Calculated properties

Within PBEsol on HSE06 geometries, C on N's site next to Mg on B's site in BN (F-43m) (charge -1, spin 1/2, about C3v symmetry, nucleus: N with 4 B at 1.54 to 1.58 Å, 2.33 Å from the atom with the most spin, mean of 3 alike) is found to have an isotropic part of the nitrogen-14 hyperfine tensor of 14.5 MHz, a ¹⁴N anisotropic hyperfine constant b (A∥ = a + 2b) of 3.23 MHz, an e²Qq/h (¹⁴N) of -0.17 MHz and a Voronoi atomic spin population ρ of 0.055 electrons.
An yttrium–hydrogen defect pair (Y(Ti)–Hᵢ) in anatase titanium(IV) oxide (I4₁/amd, #141) (charge +1, spin 1/2, about Cs symmetry, nucleus: O with 2 Ti at 2.13 Å and 1 Y at 2.34 Å, with the most spin) was studied in DFT-HSE06 (remark: a lower, rearranged state exists), where its Fermi contact hyperfine coupling a_iso of ¹⁷O equals -48.7 MHz, its anisotropic ¹⁷O hyperfine coupling constant b (A∥ = a + 2b) equals -131 MHz, its C_Q(¹⁷O) equals -14.7 MHz, its asymmetry parameter η equals 0.30, its Voronoi atomic spin population ρ equals 0.897 electrons and its s contribution to the site's PAW-sphere spin magnetisation equals 0.013 electrons.